First-principles data

Calculations on the (11-20) surface of BaAgF6 in R-3m (7.5 Å film) with PBEsol yield a surface energy of 0.15 J m⁻².

With r2SCAN, we obtain for the (1 0 0) In3B2PAs4 surface in Imm2 (5.7 Å film) a surface energy of 0.56 J m⁻².

With r2SCAN, we obtain for the (0 0 1) Mg2PdAu8 surface in C2/m (6.2 Å film) a surface energy of 1.12 J m⁻².

With HSE06, we obtain for the (11-20) Rh2Co3Ni surface in P3m1 (3.9 Å film) (remark: doubtful: it includes the strain energy of another functional's geometry) a surface energy of 1.90 J m⁻².

With PBEsol, we obtain for the (1 1 0) TiNbRu2 surface in P4/mmm (8.6 Å film) a surface energy of 2.55 J m⁻².

With HSE06, we obtain for the (1 0 0) WRh3 surface in I4/mmm (3.8 Å film) (remark: doubtful: it includes the strain energy of another functional's geometry) a surface energy of 2.66 J m⁻².

Calculations on the (0 1 0) W2Mo2Co surface in Cm (9.4 Å film) with r2SCAN yield a surface energy of 3.27 J m⁻².

Calculations on the (0 0 1) Mg6Ga5Al surface in Immm (19.2 Å film) with PBEsol yield a surface energy of 0.76 J m⁻².

With WC, we obtain for the (0001) surface of Ni3S2 in R32 (9.3 Å film) (remark: doubtful: it includes the strain energy of another functional's geometry) a surface energy of 1.53 J m⁻².

With PBEsol, we obtain for the (1 1 0) Ti3AlO surface in Cmcm (5.8 Å film) a surface energy of 2.24 J m⁻².

Calculations on the (110) surface of Sc2InAlN4 in P4/mmm (6.7 Å film) with HSE06 yield a surface energy of 0.99 J m⁻².

Calculations on the (10-10) surface of Y2ScGa6 in P6/mmm (19.0 Å film) with PBEsol yield a surface energy of 1.25 J m⁻².

Calculations on the (0 1 0) Mg2CdS2Se surface in Cmc21 (7.1 Å film) with MS0 (remark: doubtful: it includes the strain energy of another functional's geometry) yield a surface energy of 0.49 J m⁻².

Calculations on the (10-10) Zr2In surface in P63/mmc (8.7 Å film) with optB88-vdW yield a surface energy of 1.77 J m⁻².

With PBEsol+D3(BJ), we obtain for the (11-20) Al2BP2As surface in P3m1 (3.7 Å film) (remark: doubtful: it includes the strain energy of another functional's geometry) a surface energy of 1.00 J m⁻².

With PET-OMat-S (machine-learned potential), we obtain for the (11-20) CdAlSbS surface in R3m (8.5 Å film) a surface energy of 0.35 J m⁻².

With HSE06, we obtain for the (11-20) surface of RbScTe2 in R-3m (4.3 Å film) a surface energy of 0.22 J m⁻².

Calculations on the (10-11) Ni4Zn surface in R-3m (8.6 Å film) with HSE06 (remark: doubtful: it includes the strain energy of another functional's geometry) yield a surface energy of 1.36 J m⁻².

With r2SCAN, we obtain for the (1 0 0) LaCuIn2 surface in Cmcm (9.0 Å film) a surface energy of 1.08 J m⁻².

Calculations on the (1 0 0) WMo surface in P4/nmm (11.1 Å film) with N12 (remark: doubtful: it includes the strain energy of another functional's geometry) yield a surface energy of 3.36 J m⁻².

With mBEEF, we obtain for the (100) surface of SrTe2 in I4/mcm (3.5 Å film) (remark: doubtful: it includes the strain energy of another functional's geometry) a surface energy of 0.43 J m⁻².

Calculations on the (110) surface of Zr3Cu4Al2 in C2/m (7.6 Å film) with PBEsol yield a surface energy of 1.94 J m⁻².

Calculations on the (10-10) NiCu surface in P63/mmc (8.6 Å film) with WC (remark: doubtful: it includes the strain energy of another functional's geometry) yield a surface energy of 2.07 J m⁻².

With mBEEF, we obtain for the (10-10) MgSc2B6 surface in P6/mmm (4.7 Å film) (remark: doubtful: it includes the strain energy of another functional's geometry) a surface energy of 3.01 J m⁻².